Calculated properties

r²SCAN+U gives AgFe(SeO4)2 (space group C2/m) (at 300 K) an intragranular κ$_{lat}$ along the b axis (grain size 100 nm) of 1.9 W m⁻¹ K⁻¹.